Calculated properties

1. CdPb2O2I2 [C2/m], sheet, 2 monolayers: DFT-LDA EA 3.60 eV